When 1T-TaSe2 (+1% strain applied along the [1-100] axis) is calculated with r2SCAN+D3(BJ), the lowest optical phonon at the zone centre (negative if imaginary) is 152.5 cm⁻¹.
We ran GGA-PBEsol on Ti4Si3Pt (Cmmm) (remark: doubtful: it relaxed to a cell whose proportions differ from the given one's by over 8%) and found that its formation energy is -0.75 eV per atom.